SevenNet-l3i5 (machine-learned potential) run on CdPb3SSe3 (space group Imm2), ordered Imm2 structure with 50% unlike-atom pairs finished: formation enthalpy = -0.53 eV/atom
GGA-PBEsol run on LaAuInGa2 (space group Imm2) finished: formation enthalpy = -0.64 eV/atom
GGA-PBEsol run on MgYPd (space group Pnma) finished: formation enthalpy = -0.67 eV/atom
WC run on CoReAs2 (space group P63/mmc) (remark: doubtful: it includes the strain energy of another functional's geometry) finished: formation enthalpy = 0.00 eV/atom
GGA-PBEsol run on CdSn2S3 (space group I4/mmm) finished: formation enthalpy = -0.47 eV/atom
PET-OMat-S (machine-learned potential) run on YScSb (space group I4/mmm) finished: formation enthalpy = -0.85 eV/atom
PET-OMat-S (machine-learned potential) run on Mg2ZrSnN4 (space group P2/m) finished: formation enthalpy = -0.83 eV/atom
r2SCAN+rVV10 run on Ge2BiO3 (space group C2/m) finished: formation enthalpy = -1.11 eV/atom
SevenNet-0 (machine-learned potential) run on BAl4NAs4 (space group Imm2) finished: formation enthalpy = -0.15 eV/atom
MACE-MPA-0 (machine-learned potential) run on Mg2Sc6O (space group Fm-3m) finished: formation enthalpy = -0.67 eV/atom
HSE run on Sc4Pd3Au (space group Pm) finished: formation enthalpy = -0.98 eV/atom
SCAN run on Ru3Te2 (space group R32) finished: formation enthalpy = 0.34 eV/atom